Calculated properties

gas-phase proton-transfer reaction B(CH3)3 + PH3 → CH3B(CH3)PH2 + CH4
functional: CCSD(T)//ωB97X-D3(BJ)
ΔH_rxn at 298 K: -18.9 kJ mol⁻¹